Computed values

Compound, Space group, Theory, Result
BaSrZnTeO6, Cm, r²SCAN, mean distance from Sr to its 5 nearest neighbours 2.740 Å; mean distance from Ba to its 5 nearest neighbours 2.788 Å
SrAl2O4, No. 5, GGA-PBEsol, mean distance from Sr to its 5 nearest neighbours 2.566 Å
Sr2ScSbO6, No. 12, HSE, mean distance from Sr to its 5 nearest neighbours 2.623 Å